CrFrS2 in R-3m
functional: r2SCAN meta-GGA
formation energy from the elements: -1.12 eV/atom

IrSiZr in Pnma
functional: MACE-MPA-0 (machine-learned potential)
formation energy from the elements: -1.15 eV/atom

C4MoNb3Ti2 in P3m1
functional: HSE06 hybrid DFT
remark: doubtful: it includes the strain energy of another functional's geometry
formation energy from the elements: -0.44 eV/atom

AlAuNb6 in Pm-3
functional: HSE06 hybrid DFT
remark: doubtful: it includes the strain energy of another functional's geometry
formation energy from the elements: -0.17 eV/atom

AuPdTlZr in F-43m
functional: TM
formation energy from the elements: -0.40 eV/atom

Cu2GeY2 in Cmmm
functional: GGA-PBEsol
formation energy from the elements: -0.49 eV/atom

Al5Ni4Ru in P4/mmm
functional: OFR2
remark: doubtful: it includes the strain energy of another functional's geometry
formation energy from the elements: -0.67 eV/atom

Hf4InPd4Sb2Tl in I-4
functional: PET-OMat-S+D3(BJ) (machine-learned potential)
formation energy from the elements: -0.59 eV/atom